crystal; case; functional; remark; ¹¹⁵In nuclear quadrupole coupling constant (C_Q) [MHz]
amorphous InGaZnO4 of low density (5.53 g/cm³); In atom (bonded to 5 O at 2.05 to 2.22 Å), defect-free, quenched sample 3; LAK on r2SCAN geometries; "such values missed their lab check, which had only other elements; a learned potential made the glass"; 148